DFT results

When the gas-phase ligand exchange Cu(dmap)2 + Al(CH3)2Cl → Cu(dmap)Cl + Al(dmap)(CH3)2 (dmap: 1-dimethylamino-2-propoxide) is calculated with PBE0-D3(BJ)//ωB97X-D3(BJ) (remark: not checked against measurements), the enthalpy change of the reaction at 298 K is -68.6 kJ/mol.
We ran HSE06 ΔSCF on r²SCAN+rVV10 geometries on a C atom (bonded to 3 H and C) of intact adsorbed BuSH on hydroxylated monoclinic ZrO2(-111), with 4.5 bridging OH per nm² (coverage 0.75 per nm²) (remark: its lab check passed, but had no case like this; at best metastable, as a reacted form is lower; a bond of the surface opens) and found that its C 1s core ionization energy (relative to the vacuum level of the surface with no adsorbate, calibrated using one experimental peak) is 289.54 eV.